Calculated properties

1. Si3H8* dissociation to SiH3SiH2SiH2* + H* on the (110) face of Si-terminated Mo3Si carrying 3.7 N(CH3)2 per nm², lateral cell area: 1.35 nm²: harmonic transition-state theory on rev-vdW-DF2 (remark: this method missed its lab check on clean surfaces' barriers; the layer rearranges into a higher form than its reference, and a lower one may exist; the search may have missed a lower arrangement of the layer) log10 kb (s⁻¹ per site, unit coverages) at 300 °C 8.0, log10 of the reactive sticking probability at 300 °C, assuming no blocking by the layer 0.0
2. CHCHO* → CHCO* + H* on Ir(100): RPBE//rev-vdW-DF2 (remark: not checked against measurements) ΔE_rxn (species adsorbed separately) -0.39 eV
3. α-cristobalite SiO2(101) with 4.9 Si-CH3 per nm², band of the umbrella of CH3 bonded to Si (8 modes per cell), A_cell = 1.6 nm²: rev-vdW-DF2 (remark: not checked against measurements) infrared band strength per cell for out-of-plane polarisation 140 km/mol
4. sulfur on the oxygen site near the a-HfO2/1L-MoS2 interface, distance to interface 2 = 1.4 Å, in a-HfO2, Hf coordination number 4: HISS (remark: one site in one model; a metastable level in HSE06; includes a wider rearrangement of the stack; not converged with the cell's size; the same calculation in HSE06 missed its lab check) CTL (+2/+1) referenced to the VBM of single-layer MoS2 2.11 eV